DFT results

Crystal, Symmetry, Functional, Remark, Result
monoclinic CaLaAuSe3, P2_1/m, r2SCAN+rVV10, -, E above hull 136 meV atom⁻¹; cohesive energy Ec 4.72 eV per atom; calculated density 6.48 g/cm^3; heat of formation with spin-orbit effects included -1.660 eV per atom
monoclinic magnesium amidoborane monoammoniate, P2_1/c, r2SCAN+rVV10, -, mean atomic volume 8 Å³ per atom
monoclinic K4Pb9, P2_1/m, r2SCAN meta-GGA, -, b-axis hole effective mass 0.25 m_0; hole effective mass mh* at 15° from the (001) normal 0.45 m_0; mh* (15° from a) 4.0 m_0
rhombohedral Ba2AgO2Br, R-3m, r2SCAN+SOC, -, spin splitting of the valence band 0.00 meV; spin-splitting coefficient αVB 0.00 eV Å; conduction-electron spin splitting 0.00 meV; k-linear conduction-band spin-splitting coefficient 0.00 eV Å
triclinic Sm(NH2SO3)3·2H2O, P-1, r2SCAN+rVV10 shifted to the HSE06 gap, 4f levels left out, direct absorption edge (α = 1 μm⁻¹) 7.71 eV; computed energy difference ΔE (absorption onset minus band gap) 0.18 eV; direct absorption edge (α = 10 μm⁻¹) 8.01 eV; direct contribution to the absorption coefficient at 589 nm 0.00 per μm; limiting efficiency of a 0.5-micrometre-thick solar cell based on the direct absorption spectrum 0.0 %
orthorhombic barium magnesium fluoride, Cmcm, r2SCAN+SOC, -, spin splitting of the valence band 0.00 meV; spin-splitting coefficient αVB 0.00 eV Å; conduction-electron spin splitting 0.00 meV; k-linear conduction-band spin-splitting coefficient 0.00 eV Å
HfZrPd2, P4/mmm, r2SCAN meta-GGA, -, mean atomic volume 18 Å³ per atom
monoclinic CaCd5O6, C2/m, HSE06 hybrid DFT, -, computed bandgap 1.6 eV